First-principles data

| Formula | Symmetry | System | Functional | Remark | Result |
|---|---|---|---|---|---|
| hexagonal GaP | P63mc | hexagonal wurtzite, tensile loading parallel to [0001], cell otherwise free to deform | DFT (r2SCAN) | - | length of the most stretched Ga–P bond at 0% tensile strain 2.369 angstrom; length of the most stretched Ga–P bond at 1% tensile strain 2.383 angstrom; length of the most stretched Ga–P bond at 2.5% tensile strain 2.408 angstrom; length of the most stretched Ga–P bond at 5% tensile strain 2.455 angstrom; length of the most stretched Ga–P bond at 7.5% tensile strain 2.508 angstrom; length of the most stretched Ga–P bond at 10% tensile strain 2.569 angstrom |
| monoclinic HfO2 | P21/c | vacancy of Hf next to a vacancy of O, on the O site with 3 Hf neighbours at a mean 2.08 Å, net spin 1 μB at charge +1 and 0 μB at charge 0 | HISS | such values missed their lab check | reorganisation energy λ for q = +1, starting at the q = 0 equilibrium geometry 1.75 eV; electron–phonon coupling strength (Huang–Rhys factor) in charge state +1, from the geometry of charge state 0 70; effective phonon energy ħΩ in charge state +1, along the +1/0 configuration coordinate 22 meV; reorganisation energy λ for q = 0, starting at the q = +1 equilibrium geometry 1.74 eV; electron–phonon coupling strength (Huang–Rhys factor) in charge state 0, from the geometry of charge state +1 55; effective phonon energy ħΩ in charge state 0, along the +1/0 configuration coordinate 28 meV |